First-principles data

At the PBEsol level, Ta/N co-doped BaZrO₃ perovskite (1 Ta replacing Zr and 1 N replacing O per 8 f.u.) (0 K clamped monodomain response, lowest-energy atomic arrangement found, zero-stress geometry in P4, axes apc ≤ bpc ≤ cpc) (remark: not checked against measurements) shows a permittivity between fields of ±1 MV/cm (along b) of 63.9, a polarization induced by 1 MV/cm (along b) of 5.57 μC/cm² and an energy density stored at 1 MV/cm (along b) of 2.76 J/cm³.
At the PBEsol level, Ca/Zr co-doped BaTiO₃ perovskite (1 Ca replacing Ba and 1 Zr replacing Ti per 8 f.u.) (single quasirandom supercell, lattice fixed at its zero-stress parameters, R3m phase, a ≤ b ≤ c in pseudocubic notation, single-domain state at 0 K) (remark: the same calculation in r2SCAN+rVV10 missed its lab check; the cell is polar, so this may be a frozen ferroelectric's response) shows a permittivity between fields of ±1 MV/cm (along c) of 60.6, a polarization induced by 1 MV/cm (along c, in the stiffer sense) of 4.60 μC/cm², an energy density stored at 1 MV/cm (along c, in the stiffer sense) of 2.22 J/cm³, a polarization induced by 1 MV/cm (along c, in the softer sense) of 5.95 μC/cm² and an energy density stored at 1 MV/cm (along c, in the softer sense) of 3.17 J/cm³.